First-principles data

(0001) surface of GaN with an Cl : top-Ga ratio of 3 : 4, ligand transfer Cl* + HCOOH → HCOO* + HCl, which hands HCOO to a top Ga atom (originally bonded to 3 N and 2 Cl), in-plane supercell area: 1.05 nm2 by HSE06-D3(BJ)//r2SCAN+rVV10 (remark: not checked against measurements; other bonds change too; the polar slab has an unscreened field) => reaction energy from the separated reactants to the adsorbed products, before desorption 0.52 eV
gaseous InMe2(Me-amd), name: (N,N'-dimethylacetamidinato)dimethylindium by binary-encounter-Bethe (BEB) theory on G0W0 levels//ωB97X-D3(BJ) (remark: not checked against measurements) => energy of the electron-impact ionisation cross-section maximum 74 eV
cubic Rh in Fm-3m, (111) cleavage through a layer of interstitial B, 4.0 B atoms/nm² (1 per 4 primitive surface cells), charge-neutral supercell, cleaved between atomic layers 2.19 Å apart by r2SCAN (remark: r2SCAN probably overstates the clean faces' magnetism) => traction at a rigid opening displacement of 2.2 Å 4.94 GPa
reaction Ru(EtCp)2* → Ru(cyclo[C(CH2CH3)CCHCHCH])(EtCp)* + H* on Ru(10-15) precovered with 11.8 H per nm², periodic surface cell of 1.69 square nanometres by r2SCAN+rVV10//rev-vdW-DF2 (remark: the same calculation in rev-vdW-DF2 missed its lab check on clean surfaces' barriers; an adsorbate's ring lies on the surface, and has nearly left its metal; an adsorbed state may be short-lived) => activation barrier relative to the adsorbed reactant 0.96 eV